Task: estimate the harmonic transition-state theory on optB88-vdW//rev-vdW-DF2 result for the reaction Ti(N(CH3)2)2Cl2* → Ti(CH3NCH2)(N(CH3)2)Cl2* + H* on Al-terminated Al3Ti(110) precovered with 8.6 Cl per nm² (1.4 nm² surface supercell) (remark: the same calculation in rev-vdW-DF2 missed its lab check on clean surfaces' barriers; the surface itself rearranges; may include a further rebuilding of the surface; the layer is metastable; may be too fast, as any rise to the separated fragments isn't counted).
Answer: log10 of the forward rate constant in s⁻¹ at 200 °C -0.5, log10 of the forward rate constant in s⁻¹ at 300 °C 1.7, log10 of the forward rate constant in s⁻¹ at 400 °C 3.2 and log10 of the reactive uptake coefficient at 300 °C, excluding site blocking by the layer -9.0